Computed values

hydroxylated anatase TiO₂(001) surface with a terminal OH density of 4.7 nm⁻², reaction O-TiCl3* + H2O → O-TiCl2(OH)* + HCl (co-reactant's ligand exchange; following O-H* + TiCl4 → O-TiCl3* + HCl; the grafted Ti is bonded to one O and one OH of the surface), 1.28 nm² cell; r2SCAN+rVV10; Bader charge on the reacting Cl atom in the transition state -0.72 e; Bader charge on the reacting O atom in the transition state -1.22 e; Bader charge on the reacting H atom in the transition state 0.62 e
a-HfO₂ with a surface OH coverage of 6.7 per nm², reaction C6H6N* + H* → aniline at a full inhibitor layer of aniline (bound by aniline + OH* → C6H6N* + H2O; 4.2 per nm²), 1.19 nm² cell; ωB97M-V//r2SCAN+rVV10 (remark: r2SCAN+rVV10 missed its lab check on layers' densities and losses; one patch of a glass that a learned potential made; other bonds change too); energy change of reaction, with the gaseous product released from the surface 1.13 eV; energy cost of desorbing the volatile by-product 1.61 eV